DFT results

| Formula | Space group | Functional | Room-temperature resistivity [uOhm cm] |
|---|---|---|---|
| LaZnAuAg | R3m | GGA-PBEsol | 48.8 |